At the HSE06 level, a Tl_Si center in diamond cubic silicon (q = 0, S = 1/2, approximately C_3v symmetry) (remark: probably depends on the cell's size) shows a net unpaired spin on all silicon atoms combined of 0.90 electrons and a net unpaired spin on all thallium atoms combined of 0.10 electrons.